First-principles data

Calculations on WCl5 adsorbed on a full inhibitor layer of butanethiol (bound by BuSH → C4H9S* + ½ H2; 5.6 per nm²), less one molecule per cell, on clean TiN(100) (1.78 nm² cell) with transition-state theory on optB88-vdW//r2SCAN+rVV10 (remark: not checked against measurements; its electronic state is in doubt; the reference layer relaxed to a lower form; with estimated vibrations) yield an Arrhenius activation energy of molecular desorption at 400 °C of 0.79 eV, a decadic logarithm of the molecular desorption rate constant in s⁻¹ at 250 °C of 9.3, a decadic logarithm of the molecular desorption rate constant in s⁻¹ at 400 °C of 11.1 and a decadic logarithm of the molecular desorption rate constant in s⁻¹ at 550 °C of 12.1. Calculations on methoxo(methyl)bis(methylcyclopentadienyl)hafnium adsorbed on a full inhibitor layer of butanal (bound by butanal → C4H8O*; 0.9 per nm²) on a-Si3N4 with an areal density of 4.3 per nm² for NH2 and 4.3 per nm² for NH (1.16 nm² cell) with transition-state theory on ωB97M-V//r2SCAN+rVV10 (remark: not checked against measurements; one patch of a glass that a learned potential made; the slab has a lower form; with estimated vibrations) yield an Arrhenius activation energy of molecular desorption at 250 °C of 1.14 eV, a decadic logarithm of the molecular desorption rate constant in s⁻¹ at 150 °C of 5.2, a decadic logarithm of the molecular desorption rate constant in s⁻¹ at 250 °C of 7.8 and a decadic logarithm of the molecular desorption rate constant in s⁻¹ at 350 °C of 9.6. With transition-state theory on rev-vdW-DF2//r2SCAN+rVV10, we obtain for WCl5 adsorbed on a full inhibitor layer of bis(dimethylamino)dimethylsilane (bound by SiMe2(NMe2)2 + H* → SiC4H12N* + C2H7N; 1.8 per nm²), less one molecule per cell, on amorphous Al2O3 with 7.2 OH per nm² (1.11 nm² cell) (remark: not checked against measurements; one patch of a glass that a learned potential made; the slab has a lower form; with estimated vibrations) an Arrhenius activation energy of molecular desorption at 400 °C of 1.51 eV, a decadic logarithm of the molecular desorption rate constant in s⁻¹ at 250 °C of 3.5, a decadic logarithm of the molecular desorption rate constant in s⁻¹ at 400 °C of 6.8 and a decadic logarithm of the molecular desorption rate constant in s⁻¹ at 550 °C of 8.8. Calculations on MoO2Br2 adsorbed on a-HfO2 (6.7 OH/nm²) (1.19 nm² cell) with transition-state theory on ωB97M-V//r2SCAN+rVV10 (remark: not checked against measurements; one patch of a glass that a learned potential made) yield an Arrhenius activation energy of molecular desorption at 250 °C of 1.93 eV, a decadic logarithm of the molecular desorption rate constant in s⁻¹ at 150 °C of -4.6, a decadic logarithm of the molecular desorption rate constant in s⁻¹ at 250 °C of -0.2, a decadic logarithm of the molecular desorption rate constant in s⁻¹ at 350 °C of 2.7 and a decadic logarithm of the molecular desorption rate constant in s⁻¹ at 450 °C of 4.9.